Computed values

* Y7RuI12 (R-3): r2SCAN+rVV10 states at the Fermi level 0.25 per eV per atom
* Sn2(PO4)Cl (Ama2): r2SCAN electrons per atom (filled shells, Sn 5s) 1.8, band centre from the valence band top (filled shells, Sn 5s) -4.15 eV, electrons per atom (filled shells, Sn 5p) 1.0, band centre from the valence band top (filled shells, Sn 5p) -3.99 eV, electrons per atom (filled shells, P 3p) 1.1, band centre from the valence band top (filled shells, P 3p) -6.74 eV
* MnTi4Te8 (C2/m): HSE06 theoretical band gap 0.00 eV
* AgAu14Sn (P4/mmm): r2SCAN electrons per atom (filled shells, Ag 4d) 9.9, band centre from the Fermi level (filled shells, Ag 4d) -4.58 eV, electrons per atom (filled shells, Au 5d) 9.8, band centre from the Fermi level (filled shells, Au 5d) -4.37 eV, electrons per atom (filled shells, Sn 5s) 1.6, band centre from the Fermi level (filled shells, Sn 5s) -7.66 eV